HSE06@PBE run on GeSiN2O (Cm, #8), -1% uniaxial strain along [100] finished: calculated E_gap = 4.95 eV
optB88-vdW run on ordered LaCl1.5I1.5 (Amm2, #38), +0.75% uniaxial strain along [100] finished: calculated E_gap = 1.94 eV
LDA run on yttrium ruthenium silicide YRu3Si2 (P6/mmm, #191), -1.5% biaxial strain in the (11-20) plane finished: calculated E_gap = 0.00 eV
HSE06@PBE run on Sr2HfZrS2O4 (I4/m) finished: calculated E_gap = 4.07 eV
SCAN run on SnSe2 (Fd-3m), on the lattice of SnS2 (remark: doubtful: the gap is so narrow that the bands may be crossed or inverted) finished: calculated E_gap = 0.14 eV [measured: unstrained SnSe2 (P-3m1): band gap = 1.05 eV (approximate value)]
PBEsol run on zinc-blende BeS (F-43m, #216), -0.75% uniaxial strain along [001] finished: calculated E_gap = 2.82 eV [measured: unstrained BeS (F-43m): band gap = 5.5 eV]
r²SCAN run on GeSnSTe (R3m, #160) finished: calculated E_gap = 0.55 eV
PBEsol run on EuGe2-type BaSi2, at 1 GPa finished: calculated E_gap = 0.00 eV [measured: BaSi2 (Pnma) at ambient pressure: band gap = 1.3 eV]
HSE06@PBE run on zinc chloride ZnCl2 (Pnnm, #58) finished: calculated E_gap = 4.70 eV
r²SCAN run on Li6CoCl8 Suzuki phase, -0.8% biaxial strain in the (111) plane finished: calculated E_gap = 0.00 eV
RPBE run on lanthanum aluminum tantalum sulfide LaAlTa2S8 (Cm, #8), -3% biaxial strain in the (001) plane finished: calculated E_gap = 0.89 eV
HSE06@PBE run on lithium lanthanum molybdenum oxide LiLaMo2O8 (I-4, #82), at 2 GPa finished: calculated E_gap = 5.28 eV
PBEsol run on gallium scandium aluminum oxide GaScAl2O6 (R3, #146), +1.6% biaxial strain in the (11-20) plane finished: calculated E_gap = 4.09 eV
SCAN run on cadmium mercury zinc sulfide Cd3HgZn2S6 (Cm, #8), +2.4% uniaxial strain along [100] finished: calculated E_gap = 1.19 eV
PBE run on hafnium tin oxide HfSn2O6 (I4/mmm, #139) finished: calculated E_gap = 0.65 eV
PBE run on Ca3Mg (Fm-3m) finished: calculated E_gap = 0.00 eV
GFN1-xTB (tight binding) run on Ge5C3 (Amm2), at 5 GPa (remark: doubtful: it relaxed to a cell whose proportions differ from the given one's by over 8%) finished: calculated E_gap = 0.00 eV
PBE+D4 run on Bi4O3Te3, nanosheet finished: calculated E_gap = 0.50 eV
PBEsol run on Ba2SrZr3O9 (P4/mmm) finished: calculated E_gap = 3.13 eV
rev-vdW-DF2 run on intermetallic MoRu (P-6m2, #187), -3.6% biaxial strain in the (0001) plane finished: calculated E_gap = 0.00 eV [measured: unstrained Mo0.5Ru0.5 (alloy): band gap = 0 eV (a metal, no gap)]
PBEsol run on Fe5B2Ge (I4/mcm) finished: calculated E_gap = 0.00 eV
r²SCAN run on Cs2SnI6 double perovskite, +1% uniaxial strain along [001] finished: calculated E_gap = 0.43 eV
HSEsol run on layered perovskite LiLaNb2O7 (I-4m2, #119) finished: calculated E_gap = 3.02 eV
PBE run on Cs2Al2SO3 (R-3m, #166), +1.5% biaxial strain in the (0001) plane, other dimensions held finished: calculated E_gap = 3.23 eV